Simulation summary

Crystal, Symmetry, Method, Remark, Computed Eg [eV]
MoGd3O6, "R-3, rhombohedral", GGA-PBEsol, "doubtful: the cells may be in different spin or electronic states, so their differences needn't come from the stated change", 0.53